At the r2SCAN level, Co6B (Cmcm) shows a formation energy of -0.01 eV/atom.
At the r2SCAN level, B22C4Si3 (P1, #1) shows a formation energy of -0.05 eV/atom.
According to r2SCAN, HfScSi (Fmmm, #69) has a formation energy of -0.64 eV/atom.
According to r2SCAN, CaFeMgTe3 (Pmc2_1, #26) has a formation energy of -0.92 eV/atom.